Computed values

Fr3Ge2Cl7 [I4/mmm] / r²SCAN+rVV10 shifted to the HSE06 gap / refractive index perpendicular to the c axis at 589 nm 2.42 / refractive index along the c axis at 589 nm 2.11
Cs2K3PuO6 [C2/m, monoclinic] / r²SCAN shifted to the HSE06 gap / principal index of refraction at λ = 589 nm with vibration direction 27° from c 1.92 / refractive index n at 49° from [100] (λ = 589 nm) 1.94 / refractive index n_b at 589 nm 1.94
CsCoVF6 [P-1, triclinic] / r²SCAN+U shifted to the HSE06 gap / principal index of refraction at λ = 589 nm with vibration direction 59° from c 1.50 / principal index of refraction at λ = 589 nm with vibration direction 43° from c 1.53 / refractive index n at 3° from [100] (λ = 589 nm) 1.54
Li3IrF7 [Cm, monoclinic] / r²SCAN shifted to the HSE06 gap / index of refraction at 589 nm almost perpendicular to the ab-plane 1.54 / refractive index n at 6° from [100] (λ = 589 nm) 1.69 / refractive index n_b at 589 nm 1.69
C12H5N5O2S6 [P-1] / r²SCAN+rVV10 shifted to the HSE06 gap / 589 nm index of refraction with vibration direction approximately normal to (100) 1.38 / principal index of refraction at λ = 589 nm with vibration direction 34° from c 2.33 / RI at 589 nm (vibration direction 21° from b) 3.09
Rb2ReBr5Cl [I4mm] / r²SCAN+rVV10 shifted to the HSE06 gap / refractive index perpendicular to the c axis at 589 nm 2.06 / refractive index along the c axis at 589 nm 2.01
tetragonal CeNbO4 / r²SCAN+U shifted to the HSE06 gap / refractive index perpendicular to the c axis at 589 nm 2.10 / refractive index along the c axis at 589 nm 2.05
Sr(SCN)2 [C2/c, monoclinic] / r²SCAN shifted to the HSE06 gap / principal index of refraction at λ = 589 nm with vibration direction 33° from c 1.67 / refractive index n at 33° from [100] (λ = 589 nm) 2.02 / refractive index n_b at 589 nm 2.18
CsYMgSe3 [Cmcm, orthorhombic] / r²SCAN+rVV10 shifted to the HSE06 gap / n_a(589 nm) 2.34 / refractive index n_b at 589 nm 2.23 / refractive index along the c axis at 589 nm 2.32
SrLaVO4 [I4mm] / r²SCAN+U shifted to the HSE06 gap / refractive index perpendicular to the c axis at 589 nm 2.16 / refractive index along the c axis at 589 nm 2.13
C7H7Cl2NO2S [P-1, triclinic] / r²SCAN+rVV10 shifted to the HSE06 gap / refractive index n at 49° from [100] (λ = 589 nm) 1.57 / principal index of refraction at λ = 589 nm with vibration direction 18° from c 1.87 / RI at 589 nm (vibration direction 41° from b) 2.00
Ba4Sb4Se11 [Pnnm] / r²SCAN+rVV10 shifted to the HSE06 gap / n_a(589 nm) 3.83 / refractive index n_b at 589 nm 3.48 / refractive index along the c axis at 589 nm 4.14
Tl2ReCl4F2 [C2/m, monoclinic] / r²SCAN+rVV10 shifted to the HSE06 gap / principal index of refraction at λ = 589 nm with vibration direction 45° from c 1.96 / refractive index n for 589 nm light polarised nearly perpendicular to (010) 2.13 / refractive index n at 35° from [100] (λ = 589 nm) 2.17
RbCeS2Cl [P21/m] / r²SCAN+rVV10 shifted to the HSE06 gap / principal index of refraction at λ = 589 nm with vibration direction 10° from c 2.13 / refractive index n at 18° from [100] (λ = 589 nm) 2.34 / refractive index n_b at 589 nm 2.70
LiClO2 [P4_2/ncm, tetragonal] / r²SCAN+rVV10 shifted to the HSE06 gap / refractive index perpendicular to the c axis at 589 nm 1.71 / refractive index along the c axis at 589 nm 1.63
MoTe3 [P2_1/c, monoclinic] / r²SCAN+rVV10 shifted to the HSE06 gap / refractive index at 589 nm normal to the bc plane 3.53 / refractive index n_b at 589 nm 4.48 / refractive index along the c axis at 589 nm 4.66
formicaite (C2H2CaO4) / r²SCAN+rVV10 shifted to the HSE06 gap / refractive index perpendicular to the c axis at 589 nm 1.61 / refractive index along the c axis at 589 nm 1.55
SrLaON [Pmma, orthorhombic] / r²SCAN shifted to the HSE06 gap / n_a(589 nm) 2.43 / refractive index n_b at 589 nm 2.16 / refractive index along the c axis at 589 nm 2.61
MnCrSbF6 [C2/c] / r²SCAN+U shifted to the HSE06 gap / refractive index n at 26° from [100] (λ = 589 nm) 1.67 / RI at 589 nm (vibration direction 35° from b) 1.73 / principal index of refraction at λ = 589 nm with vibration direction 45° from c 1.78
RbOsNbO6 [Cm, monoclinic] / r²SCAN shifted to the HSE06 gap / refractive index n_b at 589 nm 2.58 / 589 nm index of refraction with vibration direction approximately normal to (100) 2.61 / principal index of refraction at λ = 589 nm with vibration direction 4° from c 5.60
C14H14N2O2S2 [P-1, triclinic] / r²SCAN+rVV10 shifted to the HSE06 gap / principal index of refraction at λ = 589 nm with vibration direction 33° from c 1.70 / refractive index n at 44° from [100] (λ = 589 nm) 1.88 / RI at 589 nm (vibration direction 43° from b) 1.92
CsFeAsF6 [C2] / r²SCAN+U shifted to the HSE06 gap / refractive index n_b at 589 nm 1.51 / principal index of refraction at λ = 589 nm with vibration direction 16° from c 1.54 / refractive index n at 14° from [100] (λ = 589 nm) 1.59
K2RuBr2Cl4 [Fmmm, orthorhombic] / r²SCAN+rVV10 shifted to the HSE06 gap / n_a(589 nm) 2.31 / refractive index n_b at 589 nm 2.03 / refractive index along the c axis at 589 nm 2.26
thortveitite-type Mn2P2O7 [C2/m] / r²SCAN+U shifted to the HSE06 gap / principal index of refraction at λ = 589 nm with vibration direction 17° from c 1.69 / refractive index n at 30° from [100] (λ = 589 nm) 1.71 / refractive index n_b at 589 nm 1.71; vs observed: refractive index = 1.695 (at 589 nm)
K2OsO3 [P6_3/m, hexagonal] / r²SCAN shifted to the HSE06 gap / refractive index perpendicular to the c axis at 589 nm 1.81 / refractive index along the c axis at 589 nm 1.70
AuScS2 [R3m, rhombohedral] / r²SCAN shifted to the HSE06 gap / refractive index perpendicular to the c axis at 589 nm 3.35 / refractive index along the c axis at 589 nm 3.78
RbPdInCl6 [P312] / r²SCAN+rVV10 shifted to the HSE06 gap / refractive index perpendicular to the c axis at 589 nm 1.83 / refractive index along the c axis at 589 nm 1.78
Y3NbO7 [C222_1, orthorhombic] / r²SCAN shifted to the HSE06 gap / n_a(589 nm) 2.10 / refractive index n_b at 589 nm 2.10 / refractive index along the c axis at 589 nm 2.03
Ba3As2S8 [R-3m, rhombohedral] / r²SCAN+rVV10 shifted to the HSE06 gap / refractive index perpendicular to the c axis at 589 nm 2.63 / refractive index along the c axis at 589 nm 2.40
Na2TeCl6 [R-3, rhombohedral] / r²SCAN shifted to the HSE06 gap + spin-orbit coupling / refractive index perpendicular to the c axis at 589 nm 2.13 / refractive index along the c axis at 589 nm 2.11
BaSiTeO6 [P312] / r²SCAN shifted to the HSE06 gap / refractive index perpendicular to the c axis at 589 nm 1.81 / refractive index along the c axis at 589 nm 1.77
Na2Sc2RuO6 [C2/m, monoclinic] / r²SCAN shifted to the HSE06 gap / index of refraction at 589 nm almost perpendicular to the ab-plane 1.90 / refractive index n at 5° from [100] (λ = 589 nm) 2.11 / RI at 589 nm (vibration direction 5° from b) 2.24